DFT results

DFT-r2SCAN gives an In atom (bonded to 6 O; 2.65 Å from the defect) at an O vacancy holding two H (charge +2; as one H on metal and a hydroxyl; the missing O was bonded to 1 In and 2 Ga; nearest metals Ga at 2.0 Å, Ga at 2.1 Å, In at 2.4 Å, In at 3.0 Å and Ga at 3.7 Å) in indium gallium oxide (amorphous, 2 In per 1 Ga) (remark: not checked against measurements; a learned potential made the glass; without the cell's charged background, about 0.2 eV higher per unit of positive charge; with the core hole its sign may differ) an initial-state In 1s binding-energy shift (relative to its element's mean in the defect-free film) of 0.73 eV and an initial-state In 1s binding-energy shift (relative to the same atom without the defect) of 0.48 eV.
DFT-r2SCAN gives an In atom (bonded to 6 O; 3.68 Å from the defect) at an O vacancy holding one H (charge +1; as H on metal; the missing O was bonded to 1 In and 2 Zn; nearest metals Zn at 1.8 Å, Zn at 1.9 Å, In at 2.0 Å, In at 3.2 Å and In at 3.7 Å) in indium zinc oxide (amorphous, 5 In per 1 Zn) (remark: not checked against measurements; a learned potential made the glass; without the cell's charged background, about 0.2 eV higher per unit of positive charge; with the core hole its sign may differ) an initial-state In 1s binding-energy shift (relative to its element's mean in the defect-free film) of 0.15 eV and an initial-state In 1s binding-energy shift (relative to the same atom without the defect) of 0.06 eV.
DFT-r2SCAN gives an In atom (bonded to 5 O; 3.42 Å from the defect) at an O vacancy holding one H (charge -1; as H on metal; the missing O was bonded to 4 In; nearest metals In at 2.0 Å, In at 2.3 Å, In at 2.3 Å, In at 2.3 Å and In at 3.6 Å) in indium gallium oxide (amorphous, 3 In per 1 Ga) (remark: not checked against measurements; a learned potential made the glass; it may ionize in a larger cell; metals trap two of the electrons, and in HSE06 such forms are almost never as stable as charge +1; without the cell's charged background, about 0.2 eV higher per unit of positive charge; with the core hole its sign may differ) an initial-state In 1s binding-energy shift (relative to its element's mean in the defect-free film) of 0.31 eV and an initial-state In 1s binding-energy shift (relative to the same atom without the defect) of -0.08 eV.
DFT-r2SCAN predicts that an In atom (neighbours O at 2.12, 2.14, 2.16, 2.18, 2.19 and 2.19 Å; nearest metal Ga at 2.95 Å) in amorphous phase of In-Ga-Zn-O with 3:2:1 cation stoichiometry (sample 3, generated by quenching, no defect introduced) (remark: not checked against measurements; a learned potential made the glass) has an initial-state In 1s binding-energy shift (relative to its element's mean in the defect-free film) of -0.57 eV.